DFT results

At the DFT (PBE) level, Lu2MgO4 [Fd-3m] shows a ΔHf of -3.17 eV atom⁻¹. According to r2SCAN meta-GGA, triclinic BKO8S2 [P1] has a theoretical min. direct gap of 7.22 eV. According to r²SCAN+U, cubic F6K2MoNa [Fm-3m] (remark: the magnetic order is undecided) has a net magnetization of 0.30 μ_B/atom. According to r2SCAN meta-GGA, h-FeO3Sc has a ΔHf of -2.75 eV atom⁻¹.